Calculated properties

amorphous In-Ga-Zn oxide (In:Ga:Zn = 3:1:2), O atom (bonded to 2 In, 1 Ga and 1 Zn; 2.67 Å from the defect) at interstitial H (charge -1; as H on metal; nearest metals In at 1.8 Å, Zn at 2.0 Å, Ga at 2.7 Å, In at 2.8 Å and Zn at 2.9 Å); DFT-r2SCAN (remark: not checked against measurements; a learned potential made the glass; usually not the lowest form at this charge; includes a lasting rearrangement of the glass; without the cell's charged background, about 0.2 eV higher per unit of positive charge; with the core hole its sign may differ); initial-state O 1s binding energy relative to the average for oxygen in the defect-free film: 0.41 eV; initial-state contribution to the O 1s binding energy shift, referenced to the same atom with no defect present: 0.22 eV
amorphous InGaZnO_x (In/Ga/Zn molar ratio 2/1/3), O atom (bonded to 2 In and 2 Zn; 3.91 Å from the defect) at interstitial H (charge +1; as a hydroxyl; nearest metals Ga at 2.5 Å, In at 2.5 Å, Ga at 2.8 Å, Zn at 2.9 Å and In at 2.9 Å); DFT-r2SCAN (remark: not checked against measurements; a learned potential made the glass; without the cell's charged background, about 0.2 eV higher per unit of positive charge; with the core hole its sign may differ); initial-state O 1s binding energy relative to the average for oxygen in the defect-free film: -0.42 eV; initial-state contribution to the O 1s binding energy shift, referenced to the same atom with no defect present: 0.23 eV
amorphous In-Ga mixed oxide with a molar In-to-Ga ratio of 1:2, O atom (bonded to 2 In and 1 Ga; to 3 In and 1 Ga without the defect; 2.53 Å from the defect) at interstitial H (charge -1; as H on metal; nearest metals In at 1.7 Å, In at 2.3 Å, Ga at 3.0 Å, In at 3.1 Å and Ga at 3.1 Å); DFT-r2SCAN (remark: not checked against measurements; a learned potential made the glass; usually not the lowest form at this charge; without the cell's charged background, about 0.2 eV higher per unit of positive charge; with the core hole its sign may differ); initial-state O 1s binding energy relative to the average for oxygen in the defect-free film: -0.28 eV; initial-state contribution to the O 1s binding energy shift, referenced to the same atom with no defect present: -0.35 eV
amorphous InGaZnO_x (In/Ga/Zn molar ratio 2/3/1), O atom (bonded to 3 In; 3.09 Å from the defect) at an O vacancy (charge +2; the missing O was bonded to 1 In and 2 Ga; nearest metals In at 1.9 Å, Ga at 2.5 Å, Ga at 2.6 Å, Ga at 3.0 Å and Ga at 3.3 Å); DFT-r2SCAN (remark: not checked against measurements; a learned potential made the glass; without the cell's charged background, about 0.2 eV higher per unit of positive charge; with the core hole its sign may differ); initial-state O 1s binding energy relative to the average for oxygen in the defect-free film: 0.24 eV; initial-state contribution to the O 1s binding energy shift, referenced to the same atom with no defect present: 0.15 eV
amorphous In-Ga-Zn oxide (In:Ga:Zn = 1:4:1), O atom (bonded to 1 In, 1 Ga and 1 Zn; 3.69 Å from the defect) at interstitial H (charge +1; as a hydroxyl; nearest metals Ga at 2.4 Å, In at 2.8 Å, Ga at 2.8 Å, Ga at 3.0 Å and In at 3.1 Å); DFT-r2SCAN (remark: not checked against measurements; a learned potential made the glass; without the cell's charged background, about 0.2 eV higher per unit of positive charge; with the core hole its sign may differ); initial-state O 1s binding energy relative to the average for oxygen in the defect-free film: -0.49 eV; initial-state contribution to the O 1s binding energy shift, referenced to the same atom with no defect present: 0.04 eV
amorphous In-Zn mixed oxide with a molar In-to-Zn ratio of 2:1, O atom (neighbours Zn at 1.98 Å (which has 4 O), In at 2.15 Å (5 O), In at 2.21 Å (6 O), In at 2.22 Å (5 O)), defect-free quenched configuration #8; DFT-r2SCAN (remark: not checked against measurements; a learned potential made the glass); initial-state O 1s binding energy relative to the average for oxygen in the defect-free film: 0.08 eV
amorphous Ga-Zn mixed oxide with a molar Ga-to-Zn ratio of 1:1, O atom (neighbours Ga at 1.83 Å (which has 4 O), Ga at 1.87 Å (4 O), Zn at 2.07 Å (4 O)), defect-free quenched configuration #6; DFT-r2SCAN (remark: not checked against measurements; a learned potential made the glass); initial-state O 1s binding energy relative to the average for oxygen in the defect-free film: 0.34 eV
amorphous In-Ga mixed oxide with a molar In-to-Ga ratio of 1:5, O atom (bonded to 3 Ga; 2.84 Å from the defect) at an O vacancy holding two H (charge 0; as two H on metals; the missing O was bonded to 1 In and 2 Ga; nearest metals Ga at 1.6 Å, Ga at 2.1 Å, In at 2.4 Å, Ga at 3.2 Å and Ga at 3.6 Å); DFT-r2SCAN (remark: not checked against measurements; a learned potential made the glass; with the core hole its sign may differ); initial-state O 1s binding energy relative to the average for oxygen in the defect-free film: 0.24 eV; initial-state contribution to the O 1s binding energy shift, referenced to the same atom with no defect present: -0.04 eV
amorphous In-Ga-Zn oxide (In:Ga:Zn = 1:2:1), O atom (bonded to 2 Ga and 1 Zn; 3.25 Å from the defect) at an O vacancy (charge 0; the missing O was bonded to 2 Ga and 1 Zn; nearest metals Ga at 1.6 Å, Ga at 1.9 Å, Zn at 2.6 Å, Ga at 3.0 Å and Ga at 3.1 Å); DFT-r2SCAN (remark: not checked against measurements; a learned potential made the glass; with the core hole its sign may differ); initial-state O 1s binding energy relative to the average for oxygen in the defect-free film: -0.06 eV; initial-state contribution to the O 1s binding energy shift, referenced to the same atom with no defect present: 0.05 eV
amorphous In-Zn mixed oxide with a molar In-to-Zn ratio of 1:5, O atom (bonded to 1 In and 2 Zn; to 1 In and 3 Zn without the defect; 3.32 Å from the defect) at interstitial H (charge -1; as a hydroxyl; nearest metals Zn at 2.0 Å, Zn at 2.3 Å, Zn at 2.5 Å, Zn at 2.5 Å and Zn at 2.8 Å); DFT-r2SCAN (remark: not checked against measurements; a learned potential made the glass; it may ionize in a larger cell; metals trap two of the electrons, and in HSE06 such forms are almost never as stable as charge +1; without the cell's charged background, about 0.2 eV higher per unit of positive charge; with the core hole its sign may differ); initial-state O 1s binding energy relative to the average for oxygen in the defect-free film: -0.29 eV; initial-state contribution to the O 1s binding energy shift, referenced to the same atom with no defect present: -0.42 eV
amorphous InGaZnO_x (In/Ga/Zn molar ratio 1/1/2), O atom (bonded to 2 In and 1 Zn; to 2 In and 2 Zn without the defect; 1.67 Å from the defect) at interstitial H (charge -1; as a hydroxyl; nearest metals Zn at 2.5 Å, Zn at 2.6 Å, Zn at 2.6 Å, Zn at 2.6 Å and In at 2.7 Å); DFT-r2SCAN (remark: not checked against measurements; a learned potential made the glass; it may ionize in a larger cell; metals trap two of the electrons, and in HSE06 such forms are almost never as stable as charge +1; includes a lasting rearrangement of the glass; without the cell's charged background, about 0.2 eV higher per unit of positive charge; with the core hole its sign may differ); initial-state O 1s binding energy relative to the average for oxygen in the defect-free film: -0.26 eV; initial-state contribution to the O 1s binding energy shift, referenced to the same atom with no defect present: -0.08 eV
amorphous Ga-Zn mixed oxide with a molar Ga-to-Zn ratio of 5:1, O atom (bonded to 3 Ga and 1 Zn; to 2 Ga and 1 Zn without the defect; 2.22 Å from the defect) at an O vacancy holding one H (charge +1; as H on metal; the missing O was bonded to 3 Ga; nearest metals Ga at 1.6 Å, Ga at 1.9 Å, Ga at 2.3 Å, Ga at 3.2 Å and Ga at 3.6 Å); DFT-r2SCAN (remark: not checked against measurements; a learned potential made the glass; includes a lasting rearrangement of the glass; without the cell's charged background, about 0.2 eV higher per unit of positive charge; with the core hole its sign may differ); initial-state O 1s binding energy relative to the average for oxygen in the defect-free film: 0.17 eV; initial-state contribution to the O 1s binding energy shift, referenced to the same atom with no defect present: 0.60 eV
amorphous In-Zn mixed oxide with a molar In-to-Zn ratio of 1:1, O atom (of a hydroxyl; neighbours In at 2.26 Å (which has 5 O), In at 2.27 Å (6 O), In at 2.37 Å (6 O); H at 0.978 Å; 0.98 Å from the defect) at interstitial H (charge +1; as a hydroxyl; nearest metals In at 2.6 Å, In at 2.7 Å, In at 2.7 Å, In at 2.8 Å and In at 2.9 Å); DFT-r2SCAN (remark: not checked against measurements; a learned potential made the glass; without the cell's charged background, about 0.2 eV higher per unit of positive charge; with the core hole its sign may differ); initial-state O 1s binding energy relative to the average for oxygen in the defect-free film: 1.33 eV; initial-state contribution to the O 1s binding energy shift, referenced to the same atom with no defect present: 1.57 eV
amorphous In2O3, O atom (neighbours In at 2.06 Å (which has 4 O), In at 2.09 Å (5 O), In at 2.10 Å (6 O); 2.94 Å from the defect) at an O vacancy with one H 2.6 Å away (charge -1; as H on metal; the missing O was bonded to 4 In; the metals nearest to the vacant site are In at 1.8 Å, In at 2.1 Å, In at 2.3 Å, In at 3.0 Å and In at 3.9 Å); DFT-r2SCAN (remark: not checked against measurements; a learned potential made the glass; it may ionize in a larger cell; metals trap two of the electrons, and in HSE06 such forms are almost never as stable as charge +1; without the cell's charged background, about 0.2 eV higher per unit of positive charge; with the core hole its sign may differ); initial-state O 1s binding energy relative to the average for oxygen in the defect-free film: -0.05 eV; initial-state contribution to the O 1s binding energy shift, referenced to the same atom with no defect present: 0.44 eV
amorphous InGaZnO_x (In/Ga/Zn molar ratio 2/1/2), O atom (bonded to 2 In, 1 Ga and 1 Zn; 3.35 Å from the defect) at interstitial H (charge -1; as a hydroxyl; nearest metals Ga at 2.3 Å, Ga at 2.5 Å, Ga at 2.6 Å, Zn at 2.6 Å and In at 2.6 Å); DFT-r2SCAN (remark: not checked against measurements; a learned potential made the glass; metals trap two of the electrons, and in HSE06 such forms are almost never as stable as charge +1; includes a lasting rearrangement of the glass; without the cell's charged background, about 0.2 eV higher per unit of positive charge; with the core hole its sign may differ); initial-state O 1s binding energy relative to the average for oxygen in the defect-free film: -0.23 eV; initial-state contribution to the O 1s binding energy shift, referenced to the same atom with no defect present: -0.07 eV
amorphous In-Ga mixed oxide with a molar In-to-Ga ratio of 3:1, O atom (bonded to 2 In and 2 Ga; 3.67 Å from the defect) at interstitial H (charge +1; as a hydroxyl; nearest metals Ga at 2.5 Å, In at 2.6 Å, In at 2.9 Å, In at 3.0 Å and In at 3.1 Å); DFT-r2SCAN (remark: not checked against measurements; a learned potential made the glass; without the cell's charged background, about 0.2 eV higher per unit of positive charge; with the core hole its sign may differ); initial-state O 1s binding energy relative to the average for oxygen in the defect-free film: 0.33 eV; initial-state contribution to the O 1s binding energy shift, referenced to the same atom with no defect present: 0.08 eV
amorphous In-Ga mixed oxide with a molar In-to-Ga ratio of 2:1, O atom (bonded to 1 In and 2 Ga; 2.41 Å from the defect) at an O vacancy holding one H (charge -1; as H on metal; the missing O was bonded to 1 In and 2 Ga; nearest metals In at 1.5 Å, Ga at 2.1 Å, Ga at 2.1 Å, In at 3.2 Å and Ga at 3.4 Å); DFT-r2SCAN (remark: not checked against measurements; a learned potential made the glass; the structure isn't a minimum in HSE06; it may ionize in a larger cell; metals trap two of the electrons, and in HSE06 such forms are almost never as stable as charge +1; without the cell's charged background, about 0.2 eV higher per unit of positive charge; with the core hole its sign may differ); initial-state O 1s binding energy relative to the average for oxygen in the defect-free film: -0.02 eV; initial-state contribution to the O 1s binding energy shift, referenced to the same atom with no defect present: -0.28 eV
amorphous Ga-Zn mixed oxide with a molar Ga-to-Zn ratio of 2:1, O atom (bonded to 2 Ga and 1 Zn; 3.49 Å from the defect) at interstitial H (charge +1; as a hydroxyl; nearest metals Zn at 2.4 Å, Zn at 2.5 Å, Ga at 2.6 Å, Zn at 2.7 Å and Ga at 3.0 Å); DFT-r2SCAN (remark: not checked against measurements; a learned potential made the glass; includes a lasting rearrangement of the glass; without the cell's charged background, about 0.2 eV higher per unit of positive charge; with the core hole its sign may differ); initial-state O 1s binding energy relative to the average for oxygen in the defect-free film: -0.14 eV; initial-state contribution to the O 1s binding energy shift, referenced to the same atom with no defect present: -0.39 eV
amorphous Ga-Zn mixed oxide with a molar Ga-to-Zn ratio of 1:5, O atom (bonded to 1 Ga and 3 Zn; 3.25 Å from the defect) at an O vacancy holding one H (charge +1; as H on metal; the missing O was bonded to 4 Zn; nearest metals Zn at 1.8 Å, Zn at 1.9 Å, Zn at 2.6 Å, Zn at 2.7 Å and Zn at 3.1 Å); DFT-r2SCAN (remark: not checked against measurements; a learned potential made the glass; without the cell's charged background, about 0.2 eV higher per unit of positive charge; with the core hole its sign may differ); initial-state O 1s binding energy relative to the average for oxygen in the defect-free film: 0.63 eV; initial-state contribution to the O 1s binding energy shift, referenced to the same atom with no defect present: -0.01 eV
amorphous InGaZnO4 (cooled at 3 K/ps), O atom (bonded to 1 In, 1 Ga and 1 Zn; 2.02 Å from the defect) at interstitial H (charge +1; as a hydroxyl; nearest metals Ga at 2.4 Å, Zn at 2.5 Å, In at 2.6 Å, In at 3.1 Å and Zn at 3.1 Å); DFT-r2SCAN (remark: not checked against measurements; a learned potential made the glass; without the cell's charged background, about 0.2 eV higher per unit of positive charge; with the core hole its sign may differ); initial-state O 1s binding energy relative to the average for oxygen in the defect-free film: 0.30 eV; initial-state contribution to the O 1s binding energy shift, referenced to the same atom with no defect present: 0.39 eV
Ga2O3 with an amorphous structure, O atom (bonded to 3 Ga; 2.72 Å from the defect) at an O vacancy with one H 2.3 Å away (charge -1; as H on metal; the missing O was bonded to 3 Ga; the metals nearest to the vacant site are Ga at 1.0 Å, Ga at 1.7 Å, Ga at 3.0 Å, Ga at 3.5 Å and Ga at 3.6 Å); DFT-r2SCAN (remark: not checked against measurements; a learned potential made the glass; metals trap two of the electrons; includes a lasting rearrangement of the glass; without the cell's charged background, about 0.2 eV higher per unit of positive charge; with the core hole its sign may differ); initial-state O 1s binding energy relative to the average for oxygen in the defect-free film: -0.65 eV; initial-state contribution to the O 1s binding energy shift, referenced to the same atom with no defect present: -0.11 eV
amorphous In-Ga mixed oxide with a molar In-to-Ga ratio of 1:1, O atom (bonded to 2 In and 1 Ga; 3.28 Å from the defect) at an O vacancy (charge +2; the missing O was bonded to 3 In and 1 Ga; nearest metals In at 2.0 Å, In at 2.1 Å, Ga at 2.3 Å, In at 2.5 Å and Ga at 3.3 Å); DFT-r2SCAN (remark: not checked against measurements; a learned potential made the glass; without the cell's charged background, about 0.2 eV higher per unit of positive charge; with the core hole its sign may differ); initial-state O 1s binding energy relative to the average for oxygen in the defect-free film: -0.64 eV; initial-state contribution to the O 1s binding energy shift, referenced to the same atom with no defect present: 0.10 eV
amorphous InGaZnO_x (In/Ga/Zn molar ratio 3/2/1), O atom (bonded to 2 In and 1 Ga; 3.43 Å from the defect) at an O vacancy (charge +2; the missing O was bonded to 1 In and 2 Ga; nearest metals In at 1.9 Å, Ga at 2.2 Å, Ga at 2.7 Å, Ga at 3.4 Å and Ga at 3.5 Å); DFT-r2SCAN (remark: not checked against measurements; a learned potential made the glass; includes a lasting rearrangement of the glass; without the cell's charged background, about 0.2 eV higher per unit of positive charge; with the core hole its sign may differ); initial-state O 1s binding energy relative to the average for oxygen in the defect-free film: 0.10 eV; initial-state contribution to the O 1s binding energy shift, referenced to the same atom with no defect present: 0.05 eV
amorphous In-Zn mixed oxide with a molar In-to-Zn ratio of 1:2, O atom (bonded to 4 Zn; 3.05 Å from the defect) at interstitial H (charge -1; as a hydroxyl; nearest metals Zn at 2.2 Å, Zn at 2.4 Å, Zn at 2.5 Å, Zn at 2.5 Å and Zn at 2.6 Å); DFT-r2SCAN (remark: not checked against measurements; a learned potential made the glass; it may ionize in a larger cell; metals trap two of the electrons, and in HSE06 such forms are almost never as stable as charge +1; includes a lasting rearrangement of the glass; without the cell's charged background, about 0.2 eV higher per unit of positive charge; with the core hole its sign may differ); initial-state O 1s binding energy relative to the average for oxygen in the defect-free film: -0.05 eV; initial-state contribution to the O 1s binding energy shift, referenced to the same atom with no defect present: 0.09 eV